Formula	Symmetry	Case	Method	Remark	Result
gas-phase dissociation Si(OH)(OMe)3 → Si(OMe)3 + OH	-	-	ωB97M-V//ωB97X-D3(BJ)	not checked against measurements	bond dissociation energy at 0 K 5.94 eV
zinc-blende GeSi	F-43m	O on Ge's site, ordered model, neutral, O relaxed off the site, like an interstitial beside a vacancy, 1e20 defects/cm³	PBEsol (partly with r²SCAN force constants) + T-matrix and Boltzmann transport	the same calculation in r2SCAN missed its lab check; from a small supercell, whose images affect the defect strongly; the real, disordered material conducts heat much less well; sensitive to a small gap between the defect's levels	mean phonon-defect scattering rate from the force-constant change alone (0.5 THz) 0.079 ns⁻¹; mean phonon-defect scattering rate from the force-constant change alone (1 THz) 1.5 ns⁻¹; mean phonon-defect scattering rate from the force-constant change alone (1.5 THz) 16 ns⁻¹; mean phonon-defect scattering rate from the force-constant change alone (2 THz) 160 ns⁻¹; mean phonon-defect scattering rate from the force-constant change alone (3 THz) 110 ns⁻¹; mean phonon-defect scattering rate from the force-constant change alone (4 THz) 100 ns⁻¹
the aqueous conversion of [Bi(NH2OH)(H2O)7]³⁺ (dodecahedral, singlet, ligand bound by 1 O on N, protonated at amine N) to [Bi(NH2OH)(H2O)6]³⁺ (pentagonal bipyramidal, singlet, ligand bound by 1 O on N, protonated at amine N)	-	balanced by liquid water; ligand, in any protonation state: hydroxylamine	ωB97M-V/SMD//B3LYP-D4 with no outer waters	not checked against measurements	standard Gibbs energy change at 25 °C 6.8 kJ/mol
fourth intermediate in the aqueous cleavage of the Si-O bond of Si(OH)3-OGa(OH)2(H2O) (a cluster model of a silicate of Ga) by HF with H3O⁺	-	3 further explicit waters, etchant at 1 mol/L, its parts already together, associative path; at this point: adduct	ωB97M-V/SMD//B3LYP-D4	-	Si-O Wiberg bond order (bond to the leaving group) 0.44; intrinsic atomic orbital charge on the central Si 1.93 e; intrinsic atomic orbital charge on the leaving O -0.83 e; Si-F Wiberg bond order (new bond) 0.51
free-standing (010) slab of polar orthorhombic (Pca21) ZrO2 with 6 cation layers	-	polar c axis, 2 O adsorbed as peroxide per 27 Å² cell on each surface	r²SCAN on r²SCAN+rVV10 geometries	not checked against measurements	surface energy (mean of both faces, relative to the crystal and free O2 at 0 K) 2.06 J/m²; energy relative to the bulk monoclinic (P21/c) phase and free O2 at 0 K 625.3 meV per cation; energy of the crystal that it was cut from relative to the bulk monoclinic (P21/c) phase 50.0 meV per cation; energy change from the bare film (per O added as a peroxide, taking up O2, negative if favorable) 0.168 eV; magnitude of the difference between its faces' vacuum levels 0.02 eV
reaction Ni(iPr-dad)2(g) + 2 SiH4(g) → NiSi2(s) + iPr-dad(g) + CH3CHCH2(g) + CH2CCH2(g) + 2 HCN(g) + 6 H2(g)	-	iPr-dad: 1,4-diisopropyl-1,4-diazabutadiene	RPBE//rev-vdW-DF2	this method missed its lab check, putting depositions too far uphill	electronic reaction energy 3.42 eV; reaction free energy with each gas at 1 bar (200 °C) -3.16 eV; reaction free energy with each gas at 1 bar (300 °C) -4.34 eV; reaction free energy with each gas at 1 bar (400 °C) -5.53 eV
interstitial H near the Si4O5N2/Si(001) interface	-	depth 2.4 Å in Si (interface 1), bonded to 2 Si in charge state +1 and to 1 Si in charge state -1	r2SCAN	one site in one model; shallow levels aren't counted; its depth differs with its charge	stable charge with the Fermi level at the VBM of Si 1 e; stable charge with the Fermi level at the CBM of Si -1 e
short-circuited W(110)/Hf0.5Zr0.5O2(001)/W(110) capacitor with a polar Pca2_1 film	-	8 cation planes thick, ordered alloy, bcc W strained to fit the film, abrupt single-domain model, polarization counted from cubic fluorite, with 1/2 O removed for each outermost cation at its top interface, polarized toward the top interface, at the interface that the polarization points away from	r²SCAN+rVV10	not checked against measurements	distance from the film's outermost cations to the electrode's first plane 2.78 Å; buckling of the electrode's first plane 0.23 Å; Bader charge of the nearer half of the electrode 3.09 e/nm²; mean Bader charge of the film's outermost O -1.26 e; greatest height of the film's O beyond its outermost cations 1.47 Å
the gas-phase dissociative ionization e⁻ + GeBr2 → GeBr + Br⁺ + 2 e⁻	-	-	B2GP-PLYP-D3(BJ)//ωB97X-D3(BJ)	not checked against measurements	thermochemical threshold energy at 0 K 15.10 eV
amorphous multicomponent oxide with In, Ga and Zn cations in a mole ratio of 3:1:2	-	In atom (bonded to 6 O at 2.09 to 2.55 Å), defect-free, melt-quenched sample 4	HSE06 on r²SCAN geometries	such values missed their lab check, which had only other elements; a learned potential made the glass	quadrupole coupling C_Q of ¹¹⁵In 213 MHz
a free-standing (001) film of 4 cation layers cut from monoclinic (P21/c) Hf0.5Zr0.5O2	-	Hf and Zr in alternate planes, bare	r²SCAN+rVV10	not checked against measurements	mean bond length in cation layer 1 (counted from the face with the higher vacuum level) 2.056 Å; mean bond length in cation layer 2 (counted from the face with the higher vacuum level) 2.114 Å; mean bond length in cation layer 3 (counted from the face with the higher vacuum level) 2.112 Å; mean bond length in cation layer 4 (counted from the face with the higher vacuum level) 2.057 Å
fragmentation of an isolated SiCl3(NH3) molecule into SiCl3⁻ and NH3 upon electron attachment	-	-	ωB97M-V//ωB97X-D3(BJ)	not checked against measurements	thermochemical threshold energy at 0 K -2.69 eV